Simulation summary

Crystal & Space group & Case & Theory & Remark & Result \\
\hline
TiTaMoRh(110) surface & F-43m & 11.1 Å film & DFT-PBEsol & - & D(E) averaged from about 0.2 eV below to about 0.2 eV above EF 0.654 states/eV per atom \\
V2Se3(010) surface & P2_1/m & 11.4 Å film & v2-sregTM & - & D(E) averaged from about 0.2 eV below to about 0.2 eV above EF 0.654 states/eV per atom \\
uranium(IV) oxysulfide(100) surface & P4/nmm & 3.7 Å film & DFT-PBEsol & doubtful & D(E) averaged from about 0.2 eV below to about 0.2 eV above EF 1.852 states/eV per atom; spin polarization near the Fermi level 100 % \\
CeTeCl & - & thin film exposing the (001) face, about 8 Å thick, with Se for the outermost Te & DFT-r2SCAN & - & D(E) averaged from about 0.2 eV below to about 0.2 eV above EF 1.805 states/eV per atom; spin polarization near the Fermi level 100 %; largest atomic spin magnetic moment 1.016 μB \\
Sc2PdSi2 & - & (100) film, about 13 Å thick (on the ordered crystal's own axes), with Mg for the outermost Sc & HISS & - & D(E) averaged from about 0.2 eV below to about 0.2 eV above EF 0.385 states/eV per atom \\
PdCuGa & - & (100) film, about 8 Å thick & DFT-PBEsol & - & D(E) averaged from about 0.2 eV below to about 0.2 eV above EF 0.498 states/eV per atom \\
Pd2B(010) surface & Pnnm & 7.6 Å film & HSEsol & doubtful & D(E) averaged from about 0.2 eV below to about 0.2 eV above EF 0.223 states/eV per atom \\
Fe4Al3 & - & thin film exposing the (001) face, about 10 Å thick ({100} on the underlying cubic axes), with Ga for the outermost Al & DFT-r2SCAN & - & D(E) averaged from about 0.2 eV below to about 0.2 eV above EF 0.335 states/eV per atom; spin polarization near the Fermi level -15.48 %; largest atomic spin magnetic moment 2.535 μB \\
K2NiCl4 & I4/mmm & - & AM05 & - & D(E) averaged from about 0.2 eV below to about 0.2 eV above EF 0.303 states/eV per atom; spin polarization near the Fermi level 18.48 %; largest atomic spin magnetic moment 0.524 μB \\
TaAs & P63/mmc & - & DFT-HSE06 & - & D(E) averaged from about 0.2 eV below to about 0.2 eV above EF 0.258 states/eV per atom; average electron speed at the Fermi level 4.571 10⁵ m/s \\
Zr4SiC2P(11-20) surface & P-6m2 & 8.4 Å film & HSE12 & - & D(E) averaged from about 0.2 eV below to about 0.2 eV above EF 0.203 states/eV per atom \\
TiWCu & P4/nmm & (100) surface, 4.7 Å film & vdW-DF & - & D(E) averaged from about 0.2 eV below to about 0.2 eV above EF 1.048 states/eV per atom \\